Computed values

Compound  System  Theory  Remark  Solute-induced increase in specific grain boundary resistance [fΩ m²]  Area-specific resistance [fΩ m²]  Mean electron reflectance [%]  G/A (Landauer) [×10¹⁵ S/m²]
F at the Σ3(111)[1-10] coherent twin boundary in fcc Ir  substituting for Ir, 5.21 solute atoms per nm²  r2SCAN + Landauer transport  this method missed its lab check on pure metals' clean boundaries; may not be converged  0.614  0.712  57.5  0.8066